Computed values

Ce-doped monoclinic Hf0.5Zr0.5O2 (P21/c) with 6.25% of cation sites substituted, on a (111) polar-phase template at -1% epitaxial strain, in its own energetically favored orientation, one Hf15Zr15Ce2O64 quasirandom configuration
functional: r2SCAN+rVV10
remark: the monoclinic phase is strongly distorted
effective coordination number of Ce: 6.4
average bond distance of Ce to its bonded neighbors: 2.256 Å
effective coordination number of Hf: 6.3
average bond distance of Hf to its bonded neighbors: 2.114 Å
effective coordination number of Zr: 6.3
average bond distance of Zr to its bonded neighbors: 2.131 Å